First-principles data

| compound | space group | functional | remark | K/G | longitudinal sound velocity [km/s] | transverse sound velocity [km/s] | vm [km/s] | ΘD [K] | κ_min [W/m·K] |
|---|---|---|---|---|---|---|---|---|---|
| LaMn6Al6 | Imm2 | DFT (r2SCAN) | metallic, and in good metals electrons carry most of the heat | 1.13 | 5.94 | 3.79 | 4.16 | 488 | 1.2 |
| zinc thiogallate | I4̄2m | DFT (r2SCAN) | - | 1.66 | 5.03 | 2.90 | 3.22 | 349 | 0.80 |